DFT results

gaseous MnCl2, name: manganese dichloride / CCSD(T)//ωB97X-D3(BJ) (remark: not checked against measurements) / vertical ionization energy: 11.13 eV / vertical electron affinity: 1.34 eV / adiabatic electron affinity: 1.35 eV / anion vertical detachment energy: 1.39 eV
gaseous ZrCp(OH), name: (cyclopentadienyl)(hydroxo)zirconium / ωB97M-V//ωB97X-D3(BJ) (remark: not checked against measurements) / vertical ionization energy: 5.66 eV / adiabatic ionization energy: 5.64 eV / vertical electron affinity: 0.09 eV
gaseous Mo(PF3)5, name: pentakis(trifluorophosphine)molybdenum / r2SCAN-D4//ωB97X-D3(BJ) (remark: not checked against measurements) / vertical ionization energy: 9.01 eV / adiabatic ionization energy: 8.38 eV / vertical electron affinity: 2.16 eV / adiabatic electron affinity: 2.69 eV / anion vertical detachment energy: 3.13 eV
gaseous IrHF2, name: difluorohydridoiridium / ωB97M-V//ωB97X-D3(BJ) (remark: not checked against measurements) / vertical ionization energy: 10.49 eV / adiabatic ionization energy: 10.42 eV / vertical electron affinity: 2.05 eV / adiabatic electron affinity: 2.43 eV / anion vertical detachment energy: 2.70 eV
gaseous SnCl3(OAc), name: (acetato)trichlorotin / PBE0-D3(BJ)//ωB97X-D3(BJ) (remark: not checked against measurements) / vertical ionization energy: 10.99 eV / adiabatic ionization energy (the cation is rearranged): 10.08 eV / vertical electron affinity: 0.92 eV / adiabatic electron affinity: 2.29 eV / anion vertical detachment energy: 3.65 eV
gaseous FSO3H, name: fluorosulfonic acid / CCSD(T)//ωB97X-D3(BJ) / vertical ionization energy: 13.00 eV / adiabatic ionization energy: 12.19 eV
gaseous GaH2F, name: fluorodihydridogallium / ωB97M-V//ωB97X-D3(BJ) / vertical ionization energy: 11.77 eV
gaseous GeH3(OSiMe3), name: (trimethylsiloxy)germane / PBE0-D3(BJ)//ωB97X-D3(BJ) (remark: not checked against measurements) / vertical ionization energy: 9.57 eV / adiabatic ionization energy: 8.90 eV
gaseous ZrHF, name: fluorohydridozirconium / PBE0-D3(BJ)//ωB97X-D3(BJ) (remark: not checked against measurements) / vertical ionization energy: 7.20 eV / adiabatic ionization energy: 7.08 eV / vertical electron affinity: 0.72 eV / adiabatic electron affinity: 0.75 eV / anion vertical detachment energy: 0.79 eV
gaseous Zn(EtCp), name: (ethylcyclopentadienyl)zinc / B2GP-PLYP-D3(BJ)//ωB97X-D3(BJ) (remark: not checked against measurements) / vertical ionization energy: 7.68 eV / adiabatic ionization energy: 7.35 eV / vertical electron affinity: 1.18 eV / adiabatic electron affinity (the anion is in loosely held pieces): 1.88 eV / anion vertical detachment energy (the anion is in loosely held pieces): 2.72 eV
gaseous GeMe2(SiH3), name: dimethyl(silyl)germanium / ωB97M-V//ωB97X-D3(BJ) (remark: not checked against measurements) / vertical ionization energy: 7.28 eV / adiabatic ionization energy: 6.45 eV / vertical electron affinity: 0.84 eV / adiabatic electron affinity: 1.65 eV / anion vertical detachment energy: 2.22 eV
gaseous Fe(O2CH), name: (formato)iron / B2GP-PLYP-D3(BJ)//ωB97X-D3(BJ) (remark: not checked against measurements; a ground state's spin is unsure) / vertical ionization energy: 7.65 eV / adiabatic ionization energy: 7.42 eV / vertical electron affinity: 0.76 eV / adiabatic electron affinity: 0.97 eV